DFT results

compound & system & functional & remark & energy of the saddle point relative to the starting site (without zero-point energy) [eV] \\
\hline
O diffusion toward the surface at the Si-terminated (021) face of C49-phase TiSi2 & axes a < c < b, the most weakly bound atom of an adsorbed layer of 9.8 O atoms/nm² (8 per cell), with the others left on the surface, from its most stable site 2.37 to 4.73 Å deep to that up to 2.37 Å deep & rev-vdW-DF2 & not checked against measurements; the real surface would probably be partly covered by its own adatoms; the layer reconstructs the surface, and other reconstructions may be lower; a whole plane shifted sideways, so it may depend on the slab's size; not the effective barrier, as the route passes a lower minimum that would trap the atom & 0.03 \\